Computed values

r2SCAN+rVV10 run on orthorhombic Cs2Mg3S4 (space group #72) finished: enthalpy of formation = -1.6 eV/atom
DFT-r2SCAN run on tetragonal KBa2Y(CN2)4 (space group #89) finished: enthalpy of formation = -0.8 eV/atom
DFT-r2SCAN run on monoclinic Cs5Nb12O32 (space group #10) finished: enthalpy of formation = -2.8 eV/atom
r2SCAN+rVV10 run on monoclinic Na7Cu2Ag2TlAs4 (space group #8) finished: enthalpy of formation = -0.4 eV/atom